At the DFT (PBEsol) level, the (110) surface of RuCoAl2 (P4/mmm) (4.1 Å film) shows an electronic DOS in a window of about ±0.2 eV centered on the Fermi energy of 1.354 states/eV per atom, a spin polarisation near the Fermi level of -43.16 % and a largest single-site spin moment (m_max) of 0.984 Bohr magnetons. At the DFT-LDA level, a slab model of the (101) surface of CaCo2As2 (about 7 Å thick (on the ordered crystal's own axes), with Sb for the outermost As) shows an electronic DOS in a window of about ±0.2 eV centered on the Fermi energy of 0.751 states/eV per atom. According to r2SCAN+D3(BJ)-ATM, rock-salt HfN has an electronic DOS in a window of about ±0.2 eV centered on the Fermi energy of 0.296 states/eV per atom and a mean Fermi velocity ⟨vF⟩ of 11.18 10⁵ m/s. At the DFT (PBEsol) level, TaW2 (No. 69) shows an electronic DOS in a window of about ±0.2 eV centered on the Fermi energy of 0.461 states/eV per atom and a mean Fermi velocity ⟨vF⟩ of 7.582 10⁵ m/s. According to DFT (PBEsol), the (001) surface of MnAu2 (No. 139) (17.2 Å film) has an electronic DOS in a window of about ±0.2 eV centered on the Fermi energy of 0.452 states/eV per atom, a spin polarisation near the Fermi level of -29.53 % and a largest single-site spin moment (m_max) of 3.908 Bohr magnetons. According to PW91, the (001) surface of CuAl5 (No. 10) (13.3 Å film) has an electronic DOS in a window of about ±0.2 eV centered on the Fermi energy of 0.379 states/eV per atom. At the DFT (PBE) level, the (11-20) surface of Si2CGe (No. 160) (5.2 Å film) shows an electronic DOS in a window of about ±0.2 eV centered on the Fermi energy of 0.319 states/eV per atom. According to DFT (PBE), the (100) surface of PtNi3 (No. 12) (12.7 Å film) has an electronic DOS in a window of about ±0.2 eV centered on the Fermi energy of 1.660 states/eV per atom, a spin polarisation near the Fermi level of -77.23 % and a largest single-site spin moment (m_max) of 0.784 Bohr magnetons. According to vdW-DF-C09, the (001) surface of Ta2NbSi6 (No. 21) (6.6 Å film) has an electronic DOS in a window of about ±0.2 eV centered on the Fermi energy of 0.854 states/eV per atom. At the DFT-LDA level, the (10-10) surface of Mg2PtSi (No. 194) (3.7 Å film) (remark: doubtful) shows an electronic DOS in a window of about ±0.2 eV centered on the Fermi energy of 0.503 states/eV per atom. According to DFT (PBE), the (11-20) surface of WC-type NbN (4.4 Å film) has an electronic DOS in a window of about ±0.2 eV centered on the Fermi energy of 0.840 states/eV per atom. At the DFT (PBE) level, the (111) surface of beta-Co (10.0 Å film) shows an electronic DOS in a window of about ±0.2 eV centered on the Fermi energy of 1.092 states/eV per atom, a spin polarisation near the Fermi level of -72.36 % and a largest single-site spin moment (m_max) of 1.768 Bohr magnetons. According to DFT-LDA, the (100) surface of Ir4Pd (No. 12) (4.0 Å film) has an electronic DOS in a window of about ±0.2 eV centered on the Fermi energy of 1.853 states/eV per atom. According to WC, the (110) surface of L10 AuCu (P4/mmm) (8.1 Å film) has an electronic DOS in a window of about ±0.2 eV centered on the Fermi energy of 0.310 states/eV per atom. At the DFT-LDA level, the (11-20) surface of L11 PtCu (R-3m) (8.2 Å film) (remark: doubtful: the k-mesh, or the interpolation on it, may be too coarse) shows an electronic DOS in a window of about ±0.2 eV centered on the Fermi energy of 0.827 states/eV per atom. At the DFT (PBEsol) level, a (11-20) film of MgAl2Si2 (about 8 Å thick (on the ordered crystal's own axes), with Sn for the outermost Al) shows an electronic DOS in a window of about ±0.2 eV centered on the Fermi energy of 0.298 states/eV per atom. According to DFT (PBE), the (010) surface of Ag2CuSn (No. 11) (4.6 Å film) has an electronic DOS in a window of about ±0.2 eV centered on the Fermi energy of 0.463 states/eV per atom. At the DFT-LDA level, the (010) surface of oP10-FeB4 (7.9 Å film) (remark: doubtful) shows an electronic DOS in a window of about ±0.2 eV centered on the Fermi energy of 0.373 states/eV per atom. According to DFT (PBE), the (10-10) surface of MnBi (No. 194) (14.9 Å film) has an electronic DOS in a window of about ±0.2 eV centered on the Fermi energy of 0.485 states/eV per atom, a spin polarisation near the Fermi level of -5.65 % and a largest single-site spin moment (m_max) of 3.530 Bohr magnetons. At the r2SCAN meta-GGA level, the (11-20) surface of CuZn (R-3m) (6.6 Å film) shows an electronic DOS in a window of about ±0.2 eV centered on the Fermi energy of 0.367 states/eV per atom. At the PBEsol+D3 level, GaAlNAs (No. 156) shows an electronic DOS in a window of about ±0.2 eV centered on the Fermi energy of 0.137 states/eV per atom. According to DFT (PBEsol), the (110) surface of Zr4TaC5 (I4/mmm) (6.9 Å film) has an electronic DOS in a window of about ±0.2 eV centered on the Fermi energy of 0.161 states/eV per atom. At the r2SCAN meta-GGA level, alpha-Sn (No. 227) (remark: doubtful) shows an electronic DOS in a window of about ±0.2 eV centered on the Fermi energy of 0.030 states/eV per atom. At the DFT (PBEsol) level, the (001) surface of rutile VO2 (P42/mnm) (7.0 Å film) shows an electronic DOS in a window of about ±0.2 eV centered on the Fermi energy of 0.473 states/eV per atom, a spin polarisation near the Fermi level of 81.04 % and a largest single-site spin moment (m_max) of 0.913 Bohr magnetons.